## α-cristobalite SiO2 (101) with silanol number α_OH = 4.9 nm⁻² (single silanols), Cl atom (in Cl3H2HfO3Sn; bonded to Hf; accepting an H bond from O; one of 3 alike) of the adsorbed product of the step Sn-O-H* + HfCl4 → Sn-O-HfCl3* + HCl (earlier: SnCl4 binds at O-H and loses Cl as HCl, then H2O replaces the grafted group's Cl with OH, releasing HCl (three times)), surface concentration Γ = 0.61 nm⁻²
HSE06 ΔSCF on r2SCAN+rVV10 geometries results
remark: its lab check passed, but had no case like this; the product may have lower forms
E_B(Cl 2p3/2) (adsorbate-free surface E_vac = 0, calibrated to one experimental line): 204.86 eV

## amorphous form of InGaZnO4, Zn atom (neighbours O at 1.94, 1.99 and 2.12 Å; H at 1.54 Å; nearest metal Zn at 3.05 Å; 1.54 Å from the defect) at an O vacancy holding one H (charge -1; as H on metal; the missing O was bonded to 2 Ga and 2 Zn; nearest metals Zn at 2.0 Å, Ga at 2.0 Å, Zn at 2.0 Å, Ga at 2.4 Å and Zn at 3.3 Å)
HSE06 on r2SCAN geometries results
remark: such values missed their lab check; a learned potential made the glass; metals trap two of the electrons, and in HSE06 such forms are almost never as stable as charge +1
C_Q(⁶⁷Zn): -31.8 MHz
electric field gradient asymmetry parameter: 0.69